First-principles data

The reaction [C6H6N]* + MoO2Cl2 → Cl* + [C6H6N]MoO2Cl at a full inhibitor layer of aniline (bound by aniline + NH2* → C6H6N* + NH3; 3.8 per nm²) on monoclinic HfO₂(001) after amination to coverages of 3.8 nm⁻² bridging NH₂ and 3.8 nm⁻² bridging OH (1.06 nm² supercell) was studied in r2SCAN+rVV10 (remark: not checked against measurements; an unconfirmed saddle; the slab has a lower form), where its apparent barrier (transition state vs. separated reactants) equals 0.39 eV and its E_a from the adsorbed state equals 1.00 eV.